Calculated properties

Q: What does PBEsol ΔSCF on r2SCAN+rVV10 geometries give for a surface Ni atom (bonded to H and 4 Si, and to Si of the adsorbate; 0.2 Å above the adsorbate-free surface's top heavy atom) beside intact adsorbed SiH2(NMe2)2 on clean (010)-oriented NiSi surface (Pnma convention, b shorter than a and c) (surface coverage 0.89 nm⁻²) (remark: its lab check passed, but had no case like this; the thin slab distorts; the surface is metastable, as it has a lower form; its calibration, in a metal, may not carry over)?
A: The Ni 2p3/2 XPS peak position on a Fermi-referenced binding-energy scale calibrated with one measured line is 853.62 eV.